{"compound": "PtNiSi", "space_group": "F-43m", "system": "+3% biaxial strain in the (110) plane, other dimensions held", "method": "vdW-DF2", "density of states within about 0.2 eV of the Fermi level [states/eV per atom]": 0.534, "mean Fermi velocity [10⁵ m/s]": 5.569}
{"compound": "PbGe2C", "space_group": "R3m", "method": "LDA", "density of states within about 0.2 eV of the Fermi level [states/eV per atom]": 0.054}